First-principles data

Compound  Symmetry  System  Functional  Result
Pd2Co3Fe3  P4mm  at 9 GPa  TM  net moment 1.76 μB per atom
VPbS3  Cmc21  ferromagnetic (001) planes stacked antiferromagnetically  PBEsol  net moment 0.00 μB per atom
ZrNb2Mn  P4/mmm  +3% uniaxial strain along [110]  SevenNet-l3i5 (machine-learned potential)  volume 18.0 Å³ per atom
VNbI6  P-31m  -  LDA  density of states within about 0.2 eV of the Fermi level 0.794 states/eV per atom; spin polarisation near the Fermi level 71.17 %; largest spin moment on one atom 2.030 μB
SrSe4  C2/c  -  PBEsol  hole mass (harmonic mean over directions) 0.565 m_e
HfMnCu2S4  Fmm2  -  SevenNet-0+D3(BJ) (machine-learned potential)  highest zone-centre vibration of the computed cell 365.5 cm⁻¹
Pt5Rh2  C2/m  uniaxially strained by -1% along [100]  r²SCAN  volume 14.9 Å³ per atom
C10H6Cl2N2O4  P-1  +1% biaxial strain in the (001) plane  r2SCAN+D3(BJ)  longest distance from Cl to its first shell of neighbours 1.723 Å
Co2Mo3Nb4  P-3m1  -  PET-OMat-S (machine-learned potential)  shear modulus (Hill average) 65.50 GPa; Young's modulus (Hill average) 176.3 GPa; elastic constant C11 281.6 GPa; elastic constant C12 145.5 GPa; elastic constant C13 148.4 GPa; elastic constant C33 269.3 GPa
HgCdZn2Se4  I-42m  -  PBEsol  mean electron mass 0.04 electron masses
Al4CuPt2  R-3m  -  LDA  density of states within about 0.2 eV of the Fermi level 0.311 states/eV per atom
Co7Cr  P4/mmm  (001) biaxial strain, ε = -1.5%  r²SCAN  net moment 1.85 μB per atom